First-principles data

## MnSb2Te4 in No. 166
PBE results
maximum local magnetic moment: 4.20 μ_B
μ0M: 0.00 T
energy gain of the FM state over the most stable alternative spin configuration: -12 meV per magnetic atom

## AlFe6Si in No. 123
r²SCAN results
theoretical density: 6.92 g/cm3
energy relative to the most stable decomposition products: 13 meV atom⁻¹
atomisation energy per atom: 4.71 eV/atom
density of states at the Fermi level: 0.63 per eV per atom

## MoAgNaO4 in No. 74
r²SCAN results
ΔEf: -1.78 eV/atom

## Ba2SbTe in I41/amd, no spin
r²SCAN results
ΔEf: -1.50 eV/atom